Calculated properties

Crystal; Space group; System; Theory; Calculated highest occupied to lowest unoccupied eigenvalue gap [eV]; Total spin moment per cell [μ_B]; Maximum local spin moment [μ_B]
YRhH6; R-3m; yttrium-site erbium (Er_Y), 1 in 4; DD-r2SCANH; 1.970; 3; 2.995